When the (N(O)–F(O)) defect complex in zircon (ZrSiO4) (q = +1, S = 1/2, approximate Cs symmetry) is calculated with PBEsol on HSE06 geometries, the total spin population on the F atoms is 0.00 electrons, the total spin population on the N atoms is 0.79 electrons, the total spin population on the O atoms is 0.21 electrons, the total spin population on the Si atoms is 0.01 electrons and the total spin population on the Zr atoms is -0.01 electrons. We ran DD-PBE0 on HSE06 geometries on the (Fe(Ga)–F(O)) defect complex in β-Ga2O3 in C2/m, monoclinic (charge 0, spin 2, on the O site with 3 Ga at a mean 1.91 Å and the Ga site with 6 O at a mean 2.00 Å, about C1 symmetry) and found that its total spin population on the F atoms is 0.03 electrons, its total spin population on the Fe atoms is 3.71 electrons, its total spin population on the Ga atoms is 0.02 electrons and its total spin population on the O atoms is 0.25 electrons. We ran PBEsol on HSE06 geometries on the (Ti(Hf)–F(O)) defect complex in zircon-type HfSiO4 (q = 0, S = 1/2, approximate Cs symmetry) and found that its total spin population on the F atoms is 0.02 electrons, its total spin population on the Hf atoms is 0.01 electrons, its total spin population on the O atoms is 0.06 electrons, its total spin population on the Si atoms is 0.01 electrons and its total spin population on the Ti atoms is 0.90 electrons. When the (P(Si)–F(O)) defect complex in Si2N2O in Cmc21, orthorhombic (spin-1/2 center with charge -1 and roughly C1 symmetry) is calculated with HSE06 (remark: this charge is never the stable one), the total spin population on the F atoms is 0.00 electrons, the total spin population on the N atoms is 0.27 electrons, the total spin population on the O atoms is 0.09 electrons, the total spin population on the P atoms is 0.44 electrons and the total spin population on the Si atoms is 0.21 electrons.